First-principles data

rearranged form of amorphous Al2O3 with OH, recoil ejection of Al from the surface, kick along the outward normal to the Al atom, which has 4 Al-O bonds to the surface and lies 3.04 Å below the highest atom, 1.11 nm² cell at 0 K, one trajectory after a recoil of 20.33 eV
functional: r²SCAN molecular dynamics
remark: a learned potential made the glass
force pulling the Al back (at 4.53 fs): 4.34 eV/Å
force pulling the Al back (at 9.34 fs): 6.53 eV/Å
force pulling the Al back (at 13.73 fs): 6.98 eV/Å
force pulling the Al back (at 19.75 fs): 6.90 eV/Å
force pulling the Al back (at 26.98 fs): 3.57 eV/Å
force pulling the Al back (at 33.96 fs): 2.69 eV/Å